Simulation summary

one adsorbed Cu atom at a B-type step (triangular microfacet) of Cu(111) with an alternating Cu–Sb step edge | RPBE (remark: the same calculation in r2SCAN+rVV10 missed its lab check on metal adatoms; the adatom is metastable, as it's lower once it enters or rearranges the surface; the added element's arrangement is assumed) | adsorption energy at the base of the step, with respect to an isolated atom (negative means binding): -2.612 eV